Simulation summary

With r²SCAN+rVV10, we obtain for the etch step (*Ge)(*GeH)2Ge• + PF5(g) → (*Ge)(*GeH)2GeF + PF4(g) (the dangling bond taking F from PF5) on Ge(110) surface with each topmost Ge atom bonded to one H atom (lateral cell size: 1.36 nm²) (remark: this method missed its lab check on barriers; semilocal DFT tends to lower or remove radicals' barriers) a saddle-point energy relative to the separated-reactant asymptote of 0.49 eV and an activation energy of the reverse reaction starting from the adsorbed products of 0.19 eV. With r²SCAN+rVV10, we obtain for the reaction O-H* + Co(iPr-amd)2 → O-Co(iPr-amd)* + HiPr-amd (first ligand exchange; iPr-amd = N,N'-diisopropylacetamidinato) on α-cristobalite SiO2(101) with 4.9 single silanols per nm² (1.63 nm² cell) a Bader partial charge of the reacting oxygen atom at the transition state of -1.51 e, a Bader partial charge of the reacting hydrogen atom at the transition state of 0.62 e and a Bader partial charge of the reacting cobalt atom at the transition state of 1.22 e. With B3LYP-D4/C-PCM, we obtain for the first intermediate in the aqueous cleavage of the Si-N bond of Si(OSiH3)2(NH2)-NHSiH3 (a cluster model of silicon oxynitride) by HF with H3PO4 (3 further explicit waters, etchant at 1 mol/L, its parts already together, associative path; at this point: adduct) a Si–N(leaving group) distance of 1.718 Å. Calculations on the iron-magnesium pair (FeGa–MgGa) in GaN (charge -1, spin 5/2, about Cs symmetry, nucleus: N with 3 Ga at 1.94 Å and 1 Fe at 1.98 Å, 1.98 Å from the atom with the most spin, mean of 2 alike) with r²SCAN on HSE06 geometries (remark: in a test radical the isotropic part was over 25% off the all-electron value) yield an isotropic hyperfine parameter A_iso of ¹⁴N of 6.13 MHz and a dipolar hyperfine coupling T of ¹⁴N (A∥ = A_iso + 2T) of 1.06 MHz. With LC-ωPBE-D3(BJ)/SMD//B3LYP-D4, we obtain for Si(OH)3-Si(GeH3)3 as a SiGe cluster model, Si-Si bond oxidized by CH3CO3H(aq) (extra explicit H2O: 3, etchant: 1 mol/L, reaction type: multistep oxidation) (remark: this method missed its lab check) an activation free energy at 25 °C (largest rise from the reactants or any earlier minimum) of 86.1 kJ/mol and a log10 of the pseudo-first-order Eyring rate constant per bond in s⁻¹ at 25 °C and 1 mol/L etchant of -2.3. Calculations on the gas-phase oxidative addition PtCl2(CO) + Cl2 → PtCl4(CO) with PBE0-D3(BJ)//ωB97X-D3(BJ) (remark: the same calculation in ωB97M-V missed its lab check on transition metals' reaction enthalpies) yield an enthalpy of reaction at 298 K of -47.1 kJ/mol. With r²SCAN+rVV10, we obtain for Si(100)-p(2×2) + 13.5 N/nm², adsorbed on the bare buckled-dimer surface (in-plane supercell area: 1.18 nm2) (remark: a rebuilt layer, which a real surface needn't reach; from a provisional projection) an ICOHP averaged over the bonds from added N to its Si neighbours (3 bonded, one or more over 0.6 Å higher than the N) of -7.51 eV and an average N-Si bond order (ICOBI) for added N bonded to 3 Si (at least one of them more than 0.6 Å above the N) of 0.80. With r²SCAN+rVV10, we obtain for an unsupported 8-cation-layer HfO2 (-101) slab cleaved from the monoclinic P21/c phase (3 HCl adsorbed on each surface per 35 Å² cell) (remark: not checked against measurements; some molecules are loosely bound and turn easily; sensitive to the arrangement of H) a ΔIP vs. bare film (bulk VBM reference, mean of both surfaces) of 1.75 eV. With rev-vdW-DF2, we obtain for the SiH2Cl2* → SiHCl2* + H* reaction on CO-precovered (6.2 CO/nm²) RuSi(110) of CsCl type with Ru/Si termination (periodic surface cell of 0.97 square nanometres) a TS Si···H distance (bond cleavage) of 3.28 Å, an absolute value of the transition-state imaginary frequency, frozen slab of 393 cm^-1, a net charge on the adsorbate at the saddle point (Bader partitioning) of -0.37 e and a zero-point energy correction to the forward activation energy of -0.03 eV. With rev-vdW-DF2, we obtain for the loss of one H atom from adsorbed HCHO to the Ru(0001) surface, leaving HCO* and H*, at a CO precoverage of 9.8 per nm² (periodic surface cell of 1.02 square nanometres) (remark: this method missed its lab check on clean surfaces' barriers; any barrier to entering the layer is left out) a TS energy vs. gas-phase reactant of -0.77 eV. Calculations on an O atom (bonded to 1 In, 1 Ga and 2 Zn; to 1 In and 2 Zn without the defect; 3.61 Å from the defect) at interstitial H (charge +1; as a hydroxyl; nearest metals Ga at 2.3 Å, Ga at 2.6 Å, In at 2.8 Å, Zn at 2.9 Å and In at 3.0 Å) in a-InGaZnO4 (cooling rate 3 K/ps) with DFT-r2SCAN (remark: such values missed their lab check; a learned potential made the glass; includes a lasting rearrangement of the glass) yield a C_Q(¹⁷O) of 2.20 MHz and an electric-field-gradient (EFG) asymmetry η of 0.23. Calculations on a Ga atom (bonded to 4 O; 3.31 Å from the defect) at an O vacancy (charge +2; the missing O was bonded to 2 Ga and 1 Zn; nearest metals Zn at 1.5 Å, Ga at 2.1 Å, Ga at 2.9 Å, Zn at 3.1 Å and Ga at 3.3 Å) in amorphous gallium-zinc oxide (1:1 Ga:Zn) with HSE06 on r²SCAN geometries (remark: such values missed their lab check; a learned potential made the glass; includes a lasting rearrangement of the glass; the sign means little, as η is near 1) yield a quadrupole interaction constant C_Q of the ⁷¹Ga nucleus of 12.8 MHz. Calculations on the reaction Si2H6* → 2 SiH3* on Si-terminated CoSi2(111) precovered with 3.4 (EtCp) per nm² (periodic surface cell of 1.49 square nanometres) with optB88-vdW//rev-vdW-DF2 (remark: the same calculation in rev-vdW-DF2 missed its lab check on clean surfaces' barriers; the layer has a lower arrangement that the search missed; DFT didn't follow the whole path) yield an activation energy (Ea) relative to the adsorbed reactant state of 2.21 eV and a TS energy vs. gas-phase reactant of 1.70 eV. With DFT-PBEsol, we obtain for the band of the N-H stretch of weakly hydrogen-bonded NH bonded to two Si (one mode per cell) at the reacting site after the step N-H* + N-HfCl3* → (N)2HfCl2* + HCl (earlier: HfCl4 binds at N-H and loses Cl as HCl) on β-Si3N4(0001) with NH2 and NH coverages of 6.0 and 6.0 nm⁻² (slab model with a cell area of 1.5 nm²) (remark: not checked against measurements; another conformer than in r2SCAN+rVV10; the product may have lower forms) an infrared intensity I⊥ (per cell, field perpendicular to the surface plane) of 21 km/mol. Calculations on an Rh atom inserted into amorphous La2Si2O7 (q = 0, average of the lowest-energy sites of the cells) with r²SCAN+rVV10 on r²SCAN geometries (remark: not checked against measurements; a learned potential made the glass) yield a formation energy in the Rh-rich limit (bulk Rh reference) of 2.26 eV and a formation energy with μ_Rh set to the energy of an isolated Rh atom of -3.53 eV. Calculations on a substrate-free Hf0.5Zr0.5O2 film 6 cation layers thick, cut parallel to the (101) plane of the tetragonal P42/nmc crystal (clean (1×2) surface unit cell, Hf planes alternating with Zr planes, indexed to a 3.6 × 3.6 × 5.2 Å bulk cell) with r²SCAN on r²SCAN+rVV10 geometries (remark: not checked against measurements; it may have no barrier to the lower form; only metastable) yield a surface energy per unit area (mean of both faces) of 1.25 J m⁻², a relative energy with the bulk monoclinic (P21/c) phase set to zero of 407.2 meV per cation and an absolute value of the vacuum-level discontinuity across the film of 0.04 eV. Calculations on iridium diffusion by exchange with a vacancy in TaN (space group P-62m, hexagonal) (at a Ta lattice site with a paired Ta vacancy, rich limits bounded by the pure elements or by spontaneously forming vacancies, no competing compounds included) with PBEsol on r²SCAN geometries (remark: the same calculation in r2SCAN missed its lab check; may not be converged with the cell's size; diffusion in real samples may be far faster) yield a Q with thermal equilibrium vacancies (Ta-rich limit) of 6.53 eV and a Q with thermal equilibrium vacancies (N-rich limit) of 3.84 eV. Calculations on CH2CH2I adsorbed on Mo(110) with a precoverage of 2.9 (CH3)3CN nm⁻² (periodic surface cell of 1.75 square nanometres) with rev-vdW-DF2 (remark: an adsorbed state may be short-lived) yield a net Bader charge of the adsorbate of -0.69 e, a change in work function due to adsorption of 0.43 eV and a highest harmonic wavenumber of the adsorbate of 3134 cm^-1. Calculations on the reaction Al(HCOO)2* + F* + HCOOH(g) → Al(HCOO)3* + HF(g) at a top Al atom (originally bonded to 6 F) on α-AlF3(01-12) at its sixfold site (1.92 nm² cell) with RPBE//r²SCAN+rVV10 (remark: not checked against measurements; a state may be metastable) yield a reaction energy of the ligand's uptake of 0.88 eV. With DFT-r2SCAN, we obtain for an O atom (neighbours In at 2.12 Å (which has 5 O), In at 2.21 Å (5 O), In at 2.21 Å (6 O), In at 2.23 Å (6 O); 2.67 Å from the defect) at an O vacancy (charge 0; the missing O was bonded to 4 In; nearest metals In at 1.8 Å, In at 2.0 Å, In at 2.4 Å, In at 2.6 Å and In at 3.3 Å) in amorphous In-Ga oxide (In:Ga = 3:1) (remark: not checked against measurements; a learned potential made the glass; it may ionize in a larger cell; with the core hole its sign may differ) an O 1s binding energy shift in the initial-state approximation, relative to the O mean in the pristine film of 0.17 eV and an initial-state O 1s core-level binding energy shift relative to the same atom in the defect-free structure of 0.35 eV. Calculations on a platinum interstitial defect (Pt(i)) in alpha-Al2O3 (N↑ − N↓ equivalent to 1 μB at q = +1 and 0 μB at q = 0) with DD-r²SCAN (remark: such values missed their lab check) yield a vertical emission energy for radiative electron capture at charge state +1 of 2.91 eV, a vertical absorption energy for exciting an electron from the defect at charge 0 to the conduction band of 7.12 eV, a vertical transition energy for radiative hole capture, initial charge state 0 of 3.03 eV and an E_opt (vertical), hole photoionization to the valence band from charge +1 of 7.23 eV. Calculations on Cr on Si's site at the Si core of the Frank partial of vacancy type in SiC (space group P63mc, hexagonal) (polytype 4H, Burgers vector b = 1/4[0001], line sense ⟨11-20⟩, fault lying in (0001), best core structure located, defects 12.3 Å apart along the core) with DFT-r2SCAN yield a distance between Cr and its closest neighboring atom at the core, charge -1 of 2.03 Å, a Löwdin atomic charge of Cr at the dislocation core (defect charge state -1) of 0.98 e, a m_Hirshfeld(Cr) at the dislocation core, q = -1 of 2.73 μB, a core-centre distance of the minimum-energy site, charge -1 of 1.7 Å and a Voronoi excess volume, before segregation, of its most favourable core site at charge -1 of 11.2 %. Calculations on the aqueous-phase H3PO4 attack that cleaves the Sn–O bond of the Sn-silicate model cluster SnF3-OSi(OH)3 (3 additional explicit H₂O, etchant at 1 mol L⁻¹, path starting with binding of the new group at the metal center) with ωB97M-V/SMD//B3LYP-D4 (remark: this method missed its lab check; includes the metal's uptake of water; the metal may hold too few waters; forms with a further bridge, which can be much lower, were left out) yield an electronic energy of the pre-reaction complex with respect to the separated reactants of -197.8 kJ/mol, an electronic energy change from the separated reactants to the first transition state (forming the Sn-O bond) of -154.2 kJ/mol, an electronic energy of INT1 (scissile bond intact, new group other than water bound to the metal) relative to the isolated reactants of -213.9 kJ/mol, a relative electronic energy of TS2 (H transfer, separated reactants as zero) of -192.7 kJ/mol, an electronic energy of the second intermediate (bond intact, new non-water ligand on the metal) relative to separated reactants of -199.6 kJ/mol and an E_elec(TS3, Sn–O cleavage) − ΣE_elec(isolated reactants) of -161.2 kJ/mol. Calculations on Hf on Si's site near the interface of pseudomorphic Si0.75Ge0.25 on Si(001) (2.0 Å deep on the Si side of interface 1, 4 Si bonds at the site) with TASK (remark: one site in one model; shallow levels aren't counted) yield a stable charge state for EF from EV to EC in Si0.75Ge0.25 of 0.00 e.